First-principles data

compound  space group  theory  remark  heat of formation [eV per atom]  measured
tetragonal Ir₃NiSi₂  P-4m2, tetragonal  HSE06 hybrid DFT  -  -0.60  -
cubic TiAg₂In  Fm-3m, cubic  PET-OMAD-S (machine-learned potential)  -  -0.04  -
cubic Sn₂C  Fm-3m, cubic  PBEsol+SOC  -  1.32  -
orthorhombic Ag₂CdGeS₂Se₂  Fmm2, orthorhombic  GGA-PBEsol  -  -0.30  -
CuAu-ordered AgInSe2  P-4m2  GGA-PBEsol  -  -0.36  AgInSe2 (I-42d): formation enthalpy = -241.8 kJ/mol
Rb2NaLiBr4  P4mm  HSE06 hybrid DFT  -  -1.79  -
ZrVI6  P-31m  DFT-LDA  not the ground state; doubtful: it includes the strain energy of another functional's geometry  -1.10  -
orthorhombic AcLuS₃  Cmcm, orthorhombic  MACE-MPA-0 (machine-learned potential)  -  -2.17  -
tetragonal AgGa₃As₂Se₂  P-4m2, tetragonal  r2SCAN+D3(BJ)-ATM  -  -0.47  -
tetragonal Mg₂AgAlS₄  I-42m, tetragonal  r2SCAN+D3(BJ)  -  -1.34  -
Ni2AuGa  Fm-3m  r2SCAN meta-GGA  -  -0.15  -
monoclinic InGa₂AlAsSb₃  Cm, monoclinic  DFT-LDA  -  -0.19  -
orthorhombic BaNi₂P₄  -  AM05  -  -0.73  -
rhombohedral Ca₂HgZnS₄  R3m, rhombohedral  vdW-DF2  -  -1.53  -
ScHfN2  P4/mmm  vdW-DF-cx  doubtful: it includes the strain energy of another functional's geometry  -2.36  -
KBiHf2O6  P4mm  SOGGA11  -  -2.30  -